According to harmonic transition-state theory on optB88-vdW//rev-vdW-DF2, the surface reaction cyclo[C(CH(CH₃)₂)CH₂CH₂C(CH₃)CHCH](a) → cyclo[C(CH(CH₃)₂)CHCH₂C(CH₃)CHCH](a) + H(a) on the Ru(0001) facet (remark: the same calculation in rev-vdW-DF2 missed its lab check on barriers) has a log10 of the forward rate constant in s⁻¹ (200 °C) of 10.0, a log10 of the forward rate constant in s⁻¹ (300 °C) of 10.6, a log10 of the forward rate constant in s⁻¹ (400 °C) of 11.1, a log10 of the backward rate constant in s⁻¹ (300 °C, per site at unit coverages) of 3.0 and a log10 of the reaction probability per collision from the gas (300 °C) of 0.0.
At the harmonic transition-state theory on rev-vdW-DF2 level, CH₂C(O)CC(C)O(a) → CH₂C(C)O(a) + CCO(a) on the molybdenum (110) surface (remark: this method missed its lab check on barriers) shows a log10 of the forward rate constant in s⁻¹ (200 °C) of 7.0, a log10 of the forward rate constant in s⁻¹ (300 °C) of 8.2, a log10 of the forward rate constant in s⁻¹ (400 °C) of 9.1 and a log10 of the backward rate constant in s⁻¹ (300 °C, per site at unit coverages) of 3.8.